Calculated properties

orthorhombic FrNa4Br5 (Immm, no. 71) | r²SCAN | lowest zone-center optical phonon frequency (negative if imaginary): -53.40 cm-1 | average high-frequency dielectric constant: 2.666 | long-wavelength refractive index n∞ averaged over polarisation directions: 1.633
orthorhombic ZrAg5 (Cmmm, no. 65) | r²SCAN | lowest zone-center optical phonon frequency (negative if imaginary): 83.44 cm-1
orthorhombic WAlO4 (Cmmm, no. 65), (010)-plane biaxial strain: +3.6% | HSE06 | lowest zone-center optical phonon frequency (negative if imaginary): -93.47 cm-1
α-HgS, under biaxial strain of +1.6% in the (11-20) plane, other dimensions fixed | rVV10 | lowest zone-center optical phonon frequency (negative if imaginary): 34.06 cm-1
trigonal V2Nb4C3 (P-3m1, no. 164) | GGA-PBEsol | lowest zone-center optical phonon frequency (negative if imaginary): 19.72 cm-1
Zr2N2Se (P-3m1) | r²SCAN | lowest zone-center optical phonon frequency (negative if imaginary): 126.7 cm-1 | mean κ_lat (T = 300 K): 16.37 W/(m·K) | in-plane (⊥ c) lattice thermal conductivity at 300 K: 18.98 W/(m·K) | c-axis lattice thermal conductivity at 300 K: 11.15 W/(m·K) | average lattice thermal conductivity of the isotopically pure crystal at 300 K: 17.72 W/(m·K)
InGaBi2S2 (Cm), +3.38% shear strain between [001] and [010] | rVV10 | lowest zone-center optical phonon frequency (negative if imaginary): 39.45 cm-1
tetragonal Ag2UO4 (I4/mmm, no. 139) | r²SCAN | lowest zone-center optical phonon frequency (negative if imaginary): 40.70 cm-1 | average high-frequency dielectric constant: 5.450 | long-wavelength refractive index n∞ averaged over polarisation directions: 2.335
hexagonal Al7Sb (P-6m2, no. 187) | GGA-PBEsol | lowest zone-center optical phonon frequency (negative if imaginary): 42.37 cm-1
monoclinic MgNbVO2F8 (Cm, no. 8), uniaxial strain ε = +1.2% along [100] | r2SCAN+D3(BJ) | lowest zone-center optical phonon frequency (negative if imaginary): 43.59 cm-1
ZrNbSb (I4/mmm), -2% biaxial strain in the (100) plane | PET-MAD-S 1.6 (machine-learned potential) | lowest zone-center optical phonon frequency (negative if imaginary): 75.03 cm-1
monoclinic Rb2Ag2ThO4 (C2/m, no. 12), same cell size and shape as Rb2Na2ThO4 | r2SCAN+D4 | lowest zone-center optical phonon frequency (negative if imaginary): 52.97 cm-1 | average high-frequency dielectric constant: 4.062 | long-wavelength refractive index n∞ averaged over polarisation directions: 2.015
trigonal InGa4BSb6 (P3m1, no. 156) | PET-MAD-S 1.6+D3(BJ) (machine-learned potential) | lowest zone-center optical phonon frequency (negative if imaginary): 27.80 cm-1
orthorhombic Mg2Pd2Sn (Immm, no. 71) | BEEF-vdW | lowest zone-center optical phonon frequency (negative if imaginary): 45.74 cm-1
rhombohedral SrTiF6 (R-3m, no. 166) | GGA-PBEsol | lowest zone-center optical phonon frequency (negative if imaginary): -30.23 cm-1 | average high-frequency dielectric constant: 2.675 | long-wavelength refractive index n∞ averaged over polarisation directions: 1.635 | optical anisotropy Δn (ne − no): 0.044
Mg3Hg3S4Se2 (P3m1), on the lattice of Cd3Hg3S4Se2 | r²SCAN | lowest zone-center optical phonon frequency (negative if imaginary): 20.34 cm-1
rhombohedral BaAg2Al (R-3m, no. 166) | LDA | lowest zone-center optical phonon frequency (negative if imaginary): 65.85 cm-1
rhombohedral Tl2Ga2AlSb5 (R3m, no. 160) | GGA-PBEsol | lowest zone-center optical phonon frequency (negative if imaginary): 19.88 cm-1
rhombohedral ordered Mg0.5Zn0.5Se (R3m, no. 160) | PET-OMat-S (machine-learned potential) | lowest zone-center optical phonon frequency (negative if imaginary): 53.03 cm-1 | mean κ_lat (T = 300 K): 11.51 W/(m·K) | in-plane (⊥ c) lattice thermal conductivity at 300 K: 11.86 W/(m·K) | c-axis lattice thermal conductivity at 300 K: 10.82 W/(m·K) | average lattice thermal conductivity of the isotopically pure crystal at 300 K: 12.14 W/(m·K)
orthorhombic ordered In0.75Al0.25As0.75Sb0.25 (Pmm2, no. 25), external pressure of 0.5 GPa | HSE06 | lowest zone-center optical phonon frequency (negative if imaginary): 43.80 cm-1
rhombohedral CrSbF6 (R-3, no. 148), +3% shear, axes [1-100] and [0001] | r²SCAN (remark: doubtful: it relaxed to a cell whose proportions differ from the given one's by over 8%) | lowest zone-center optical phonon frequency (negative if imaginary): 110.9 cm-1
orthorhombic TiNbC2 (Pmm2, no. 25) | r²SCAN | lowest zone-center optical phonon frequency (negative if imaginary): -74.12 cm-1
triclinic MgZn2In2Se6 (P1, no. 1), under biaxial strain of +2% in the (100) plane, other dimensions fixed | MACE-MPA-0 (machine-learned potential) | lowest zone-center optical phonon frequency (negative if imaginary): 44.15 cm-1
YNbN2 (P63/mmc), +3% biaxial strain in the (0001) plane | PET-OMAD-S (machine-learned potential) | lowest zone-center optical phonon frequency (negative if imaginary): 114.8 cm-1